Simulation summary

## neon (Im-3m, No. 229), +3% biaxial strain in the (001) plane
LDA results
energy relative to the unstrained cell: -0.168 meV/atom
mean in-plane stress, positive in tension: -0.051 GPa

## NaLiMgZrSe4 (P2/m), -1.5% uniaxial strain along [100], other dimensions held
CHGNet 0.3.0 (machine-learned potential) results
energy relative to the unstrained cell: 0.932 meV/atom
uniaxial stress, positive in tension: -0.836 GPa

## In5AlP5Sb (Pmm2, No. 25), +2% uniaxial strain along [100]
PBEsol results
energy relative to the unstrained cell: 2.668 meV/atom
uniaxial stress, positive in tension: 1.657 GPa

## SiO2 (Ia-3d), +1.5% biaxial strain in the (111) plane
PET-OMAD-S (machine-learned potential) results
energy relative to the unstrained cell: 3.176 meV/atom
mean in-plane stress, positive in tension: 2.005 GPa

## Co3Cu3Al2 (Amm2, No. 38), +1.5% biaxial strain in the (001) plane, other dimensions held
EAM (force field) results
energy relative to the unstrained cell: 3.591 meV/atom
mean in-plane stress, positive in tension: 2.968 GPa

## Ba3Be3As2PH3 (R3, No. 146), +1.6% biaxial strain in the (10-10) plane
PBEsol results
energy relative to the unstrained cell: 3.196 meV/atom
mean in-plane stress, positive in tension: 1.991 GPa

## gadolinium cuprate (I4/mmm, No. 139), -0.8% uniaxial strain along [100]
MACE-MPA-0 (machine-learned potential) results
energy relative to the unstrained cell: 0.504 meV/atom
uniaxial stress, positive in tension: -1.560 GPa

## Hg3Zn3S4Se2 (P3m1, No. 156), +1.5% uniaxial strain along [11-20]
PBEsol results
energy relative to the unstrained cell: 0.734 meV/atom
uniaxial stress, positive in tension: 0.778 GPa